Formula	System	Functional	Remark	Thermodynamically stable charge state with EF at the 4H-SiC valence band maximum [e]	Most stable charge state when EF lies at the CBM of 4H-SiC [e]
interstitial carbon near the interfaces of SiO2 on the polar basal faces of 4H-SiC	6.8 Å into the 4H-SiC from interface 1, the Si face, (0001), of 4H-SiC against SiO2, bonded to 1 C + 2 Si at charge +2, bonded to 1 C + 3 Si at charge -2	HSE06	one site in one model; shallow levels aren't counted; a lower state of another sort isn't counted	2	-2